Computed values

transition-state theory on r2SCAN+rVV10 predicts that the reaction Hf(NMe2)4 → HfC8H24N4(H)* (in which the surface's O-H bond parts, with what it took from the surface in brackets; Hf(NMe2)4 = tetrakis(dimethylamido)hafnium) on aminated (001) facet of monoclinic HfO2 with bridge sites occupied by NH2 at 3.8 groups/nm² and OH at 3.8 groups/nm² (lateral cell area 1.06 nm², under 10 Pa of gas) (remark: this method missed its lab check on sticking probabilities; crowded by its periodic images; the product can fall back, so it assumes a further step that takes 1 s; the slab has a lower form; with estimated vibrations) has a log10 of the net rate per site in s⁻¹, ignoring competing reactions (150 °C) of 3.7, a log10 of the net rate per site in s⁻¹, ignoring competing reactions (250 °C) of -0.6, a log10 of the net rate per site in s⁻¹, ignoring competing reactions (350 °C) of -3.7 and a log10 of the net rate per site in s⁻¹, ignoring competing reactions (450 °C) of -5.9.
transition-state theory on rev-vdW-DF2//r2SCAN+rVV10 gives the reaction O-H* + Ru(EtCp)2 → O-Ru(EtCp)* + EtCpH (Ru(EtCp)2 = bis(ethylcyclopentadienyl)ruthenium) at a full inhibitor layer of ethanol (bound by EtOH + OH* → C2H5O* + H2O; 3.4 per nm²), less one molecule per cell, on amorphous MoO3 surface bearing 4.1 OH groups per square nanometer, a model of the native oxide on Mo metal (lateral cell area 1.46 nm², under 10 Pa of gas) (remark: not checked against measurements; a structure isn't fully relaxed; from a constrained structure, not a true saddle; one patch of a glass that a learned potential made; the adsorbed precursor is ionized, so this holds only at about one per cell; with estimated vibrations) a log10 of the net rate per site in s⁻¹, ignoring competing reactions (150 °C) of -10.9, a log10 of the net rate per site in s⁻¹, ignoring competing reactions (250 °C) of -9.1 and a log10 of the net rate per site in s⁻¹, ignoring competing reactions (350 °C) of -7.8.
transition-state theory on ωB97M-V//r2SCAN+rVV10 predicts that the reaction Ru(dmbd)(CO)3 → Ru(dmbd)(CO)2* + CO (Ru(dmbd)(CO)3 = tricarbonyl(2,3-dimethylbutadiene)ruthenium) on bare amorphous Al2O3 (1.11 nm² cell, gas at 10 Pa) (remark: r2SCAN+rVV10 missed its lab check on sticking probabilities; one patch of a glass that a learned potential made) has a log10 of the net rate per site in s⁻¹, ignoring competing reactions (150 °C) of -6.5, a log10 of the net rate per site in s⁻¹, ignoring competing reactions (250 °C) of -5.6, a log10 of the net rate per site in s⁻¹, ignoring competing reactions (350 °C) of -5.0 and a log10 of the net rate per site in s⁻¹, ignoring competing reactions (450 °C) of -4.5.
transition-state theory on r2SCAN+rVV10 predicts that the reaction [C2H2N3]* + Ru(EtCp)2 → EtCp* + [C2H2N3]Ru(EtCp)* (Ru(EtCp)2 = bis(ethylcyclopentadienyl)ruthenium) at a full inhibitor layer of 1,2,4-triazole (bound by triazole → C2H2N3* + ½ H2; 5.4 per nm²) on Cu (111), bare (lateral cell area 1.48 nm², under 10 Pa of gas) (remark: not checked against measurements; from a constrained structure, not a true saddle; its electronic state is in doubt; the final products' energy is unknown; with estimated vibrations) has a log10 of the net rate per site in s⁻¹, ignoring competing reactions (150 °C) of -41.7, a log10 of the net rate per site in s⁻¹, ignoring competing reactions (250 °C) of -33.9 and a log10 of the net rate per site in s⁻¹, ignoring competing reactions (350 °C) of -28.5.